Computed values

## cesium tetrachloroplatinate (Cs2PtCl4) [P4/mmm, tetragonal]
GW (G0W0@PBE) results
computed band gap: 4.67 eV

## NbTa2VO8 [Imm2, orthorhombic]
DFT (r2SCAN) results
computed band gap: 0.00 eV

## ordered Sc0.5In0.125Al0.25Ga0.125N [P2/m, monoclinic], [010] axis strained uniaxially by +2%
HSE03 results
computed band gap: 1.79 eV

## Cd5Ge3O8 [Cm, monoclinic]
HSE03 results
computed band gap: 0.63 eV

## ordered PtS0.75Se1.25 [P3m1, trigonal], +2.4% (0001) biaxial strain, out-of-plane dimension fixed
rev-vdW-DF2 results
computed band gap: 0.00 eV

## 2H-silicon carbide, starting prototype: wurtzite
HSE06+D3(BJ) results
computed band gap: 3.18 eV
measured: band gap = 3.2 eV (2H)

## Ga3ScC3 [P63/mmc, hexagonal], fixed ScAl3C3 cell
hybrid DFT (HSE06) results
computed band gap: 1.04 eV

## ordered Cd0.5Zn0.5O [P4/mmm, tetragonal], pressurized to 1 GPa
vdW-DF-C09 results
computed band gap: 0.00 eV

## Hg2Zn5S6Se [R3m], -2.25% biaxial strain in the (0001) plane, other dimensions held
WC results
remark: doubtful: the gap is so narrow that the bands may be crossed or inverted
computed band gap: 0.11 eV

## ordered Sn0.5Ge0.5Se0.5Te0.5 [Pmc21, orthorhombic], (100) plane strained biaxially by +1%
rev-vdW-DF2 results
computed band gap: 0.20 eV

## Cu5Tl3O4 [C2, monoclinic]
DFT-PBEsol results
computed band gap: 0.82 eV

## ferroelectric lithium tantalate [R3c, rhombohedral], (11-20) plane strained biaxially by -2.4%
HSE06@PBE results
computed band gap: 5.86 eV
measured: unstrained LiTaO3 (R3c): band gap = 4.8 eV

## PbSn2Si [P-4m2, tetragonal]
DFT (LDA) results
computed band gap: 0.00 eV

## SnCsClI2 [Pmmm, orthorhombic]
DFT-PBE results
computed band gap: 1.72 eV

## SnNiCuAu [Pmn21, orthorhombic], [001] axis strained uniaxially by +0.5%
DFT (LDA) results
computed band gap: 0.00 eV

## titanyl bromide (TiOBr2) [P4/mmm, tetragonal]
GW (G0W0@PBE) results
computed band gap: 2.04 eV